Compound & Case & Functional & Remark & Result \\
\hline
normal-density amorphous SiO2 prepared by bond switching with a single W interstitial & charge state q = +1, arithmetic mean over cells & r2SCAN & the glass is a bond-switching model & Bader charge on the tungsten (W) atom before migration 1.39 e; total spin moment at the initial state (IS) of the hop 2 Bohr magnetons; first-neighbor distance of W at the starting point of the migration path 1.75 Å; initial-state strain energy of the glass matrix for migration 8.32 eV \\
interstitial H in amorphous In-Ga-Sn-Zn oxide (In:Ga:Sn:Zn = 2:1:1:2) & 145-atom supercell, sample 4, E_F at the CBM, referenced to ½H2 & r2SCAN & a learned potential made the glass; not checked against measurements; the trap may ionise in a larger cell & formation energy of a hydroxyl with two nearby trapped electrons at the most stable site in charge state -1 0.73 eV \\
clean GaAs(001) with the c(4×4)β reconstruction & reaction AsH2C(CH3)3(g) → AsHC(CH3)3* + H* (dissociative adsorption) at the two atoms of one dimer (bare As and bare As), central dimer of the block, 1.28 nm² surface cell & RPBE//r2SCAN+rVV10 & not checked against measurements & E_ads before reaction (negative = bound) 0.25 eV; ΔE_rxn from the separated reactants to the product, at the most favourable site found 0.25 eV \\
β-silicon nitride & substitutional technetium on the silicon site (Tc_Si), charge 0, spin 1/2, about Cs symmetry, nucleus: Si with 4 N at 1.71 to 1.75 Å, 3.27 Å from the atom with the most spin, mean of 2 alike & HSE06 & - & net spin within the atom's Voronoi cell 0.006 electrons; s-projected spin magnetization within the atom's PAW sphere 0.003 electrons; N_p↑ − N_p↓ in the atom's PAW sphere 0.004 electrons; d-projected spin magnetization within the atom's PAW sphere 0.001 electrons \\
monoclinic β-Ga2O3 (C2/m) with 1.67% of the Ga atoms replaced by Ce (6.3×10²⁰ cm⁻³) & neutral dopant in a periodic supercell, site coordinated by 6 O, undoped r2SCAN lattice parameters, without SOC & TASK on r2SCAN geometries & not checked against measurements; dopant states pin the Fermi level, so the carrier count is an estimate & ΔE_V on doping (host-core aligned) -0.007 eV; spectral weight retained by the valence band edge 84 %; Ce character at the top of the valence band 0.5 %; energy of the minority-spin valence band edge relative to the majority-spin edge -0.001 eV; change in CBM energy due to doping, with the host atom cores as reference 0.058 eV; fraction of spectral weight preserved at the conduction band edge 96 % \\
the reaction SiCl* → Cl* + Si* on Si-terminated TaSi2(10-12) precovered with 11.8 Si per nm² & 1.53 nm² cell & r2SCAN+rVV10//rev-vdW-DF2 & the same calculation in rev-vdW-DF2 missed its lab check on clean surfaces' barriers; the surface itself rearranges; the layer rearranges into a higher form than its reference, and a lower one may exist & E_a from the adsorbed reactant 0.81 eV; reverse E_a relative to isolated adsorbed products 1.11 eV; ΔΔE_TS (covered − clean, each vs. gas phase) 0.19 eV \\
P on Si's site with added H near the interface of nitrided SiO2 on the polar faces of 4H-SiC & depth 3.3 Å into 4H-SiC measured from interface 1, the (0001) Si face of 4H-SiC facing nitrided SiO2 & HSE06 & one site in one model; the passivant doesn't stay bonded at the defect; its depth differs with its charge & total spin magnetic moment (q = +2) 0.00 Bohr magnetons \\
HF-induced splitting of the Si–N bond in a water-solvated silicon nitride cluster (Si(NH2)2(OH)-NHSiH3) & 1 extra explicit H2O, 1 M etchant, associative mechanism & ωB97M-V/SMD//B3LYP-D4 & this method missed its lab check; probably overstates the barrier, as another protonated group would leave first; ωB97M-V's Si-N barriers are far below those from measured etch rates & Gibbs free energy barrier at 25 °C (largest rise from the reactants or any preceding minimum) 76.8 kJ/mol; lg(k/s⁻¹) per bond from Eyring theory at 25 °C and c(etchant) = 1 mol/L -0.7; log10 of the dilute-limit bimolecular TST rate constant per bond in M⁻¹ s⁻¹ at 25 °C 9.1 \\